Computed values

ordered MgBr1.5I0.5 (P3m1) by PBE+D3 -> electron effective mass 0.29 electron masses
ordered Cd0.5Zn0.5Se (P6_3mc), biaxial ε_∥ = +3%, (0001) plane by LDA+U -> electron effective mass 0.06 electron masses
β-Si3N4 (P63/m), at 5 GPa by rSCAN -> electron effective mass 0.49 electron masses; vs observed: Si3N4 (amorphous): electron mass 0.5 m_e (film, approximate value)
Sc2CS (P3m1) by PBE -> electron effective mass 1.21 electron masses
GaTe, sheet, +2.4% biaxial strain in its plane by revTPSS (remark: doubtful) -> electron effective mass 0.28 electron masses
CuAgO (Cmcm), biaxial ε_∥ = -1.5%, (100) plane by PBEsol -> electron effective mass 4.87 electron masses
Sn2GeSe6, atomically thin sheet, +6% equibiaxial in-plane strain by TPSS -> electron effective mass 0.37 electron masses
Ga4AlP5 (R3m), -1.5% biaxial strain in the (0001) plane by LDA -> electron effective mass 0.36 electron masses
LaYSe3 (P3m1) by LDA (remark: doubtful) -> electron effective mass 0.52 electron masses
Sr2TiHfO6 (Amm2) by PBE (remark: doubtful) -> electron effective mass 1.91 electron masses
ordered In1.5Ga0.5O3 (R3), biaxial ε_∥ = +0.8%, (10-10) plane by PBEsol -> electron effective mass 0.16 electron masses
ordered LiTa0.5Nb0.5O3 (R-3), at a pressure of 9 GPa by PBEsol -> electron effective mass 0.62 electron masses
LiSbO2 (P3m1), at a pressure of 2 GPa by r2SCAN+rVV10 (remark: doubtful: it relaxed to a cell whose proportions differ from the given one's by over 8%) -> electron effective mass 0.89 electron masses
Au8O3S (P-42m), (001) biaxial strain, ε_∥ = +1.6%, ε_⊥ = 0 by LDA -> electron effective mass 0.58 electron masses
GeSiO4 (Pmn21), +3% shear strain between [001] and [100] by PBE+D3 -> electron effective mass 0.36 electron masses
GaAlSb2 (Cm), -0.8% uniaxial strain along [001] by PBE -> electron effective mass 0.09 electron masses
Zn6K2O7 (P4_2/mnm), biaxial ε_∥ = -2.4%, (001) plane by PBEsol -> electron effective mass 0.23 electron masses
ordered CuIn0.5Al0.5O2 (C2/m), biaxial ε_∥ = +0.5%, (001) plane by r²SCAN -> electron effective mass 0.53 electron masses
K4SbNbO6 (P3) by r²SCAN (remark: doubtful) -> electron effective mass 1.67 electron masses
Hf2PbBaO6 (P4/mmm) by r2SCAN+SOC -> electron effective mass 1.04 electron masses
Al2GaN3 (P3m1), uniaxial strain ∥ [0001]: +3%, transverse dimensions constant by PBE -> electron effective mass 0.22 electron masses
ordered Al0.25Ga0.75BNP (P-6m2), (0001) biaxial strain, ε_∥ = +3%, ε_⊥ = 0 by PBE+D3(BJ) (remark: doubtful: the gap is so narrow that the bands may be inverted) -> electron effective mass 0.12 electron masses
HfZr2TiO8 (P-4m2) by r²SCAN -> electron effective mass 1.41 electron masses
HgAgAsTe3 (Cc) by PBE -> electron effective mass 0.33 electron masses
Hg3Cu6As4S12 (R3), [0001] axis strained uniaxially by -1% by PBEsol -> electron effective mass 0.09 electron masses
Mo2Ta2O11 (R-3m), [11-20] axis strained uniaxially by +0.75% by LDA -> electron effective mass 0.66 electron masses
ordered PbS0.2Te0.8 (I4/mmm), biaxial ε_∥ = -1%, (001) plane by r²SCAN -> electron effective mass 0.20 electron masses
Ge2SeTe, sheet, +2% uniaxial strain in its plane, at right angles to a shortest lattice vector by r2SCAN+rVV10 -> electron effective mass 0.58 electron masses
ordered Ge0.25Si0.75O2 (C2), biaxial ε_∥ = -2%, (001) plane by PBE+D3(BJ) -> electron effective mass 0.60 electron masses
Pb3ZrHfSnO9 (Pm), -0.5% uniaxial strain along [100] by PBEsol (remark: doubtful) -> electron effective mass 0.36 electron masses
CaSnTi2O6 (Pmm2) by optB88-vdW (remark: doubtful) -> electron effective mass 1.10 electron masses
ordered In0.5Ga0.5Se (R3m) by rev-vdW-DF2 (remark: doubtful: the gap is so narrow that the bands may be inverted) -> electron effective mass 0.06 electron masses